DFT results

| formula | space group | case | functional | PM-phase electronic gap within DMFT [eV] | effective mass enhancement from dynamical mean-field theory | DMFT Sommerfeld coefficient C_el/T per formula unit [mJ/(mol K²)] | DMFT long-time local moment along one axis in the paramagnetic state, maximum over sites [μ_B] | largest DMFT instantaneous on-site magnetic moment (z component) [μ_B] |
|---|---|---|---|---|---|---|---|---|
| orthorhombic perovskite CaCrO3 | - | double counting: following, kelvin: 600 | PBEsol+DMFT at 600 K, paramagnetic | 0.0 | 3.4 | 35.9 | 1.7 | 2.28 |
| Ca2 Cl1 O3 Ru1 | Pc | double counting: following, kelvin: 600 | PBEsol+DMFT at 600 K, paramagnetic | 0.0 | 2.6 | 42.1 | 0.7 | 1.38 |